{"formula": "La3ONSe2", "sg": "C2/m", "case": "(010) surface, ending in La3ONSe2 over La3ONSe2, from the bulk band edges", "xc": "r2SCAN", "ionization potential (IP) [eV]": 4.32}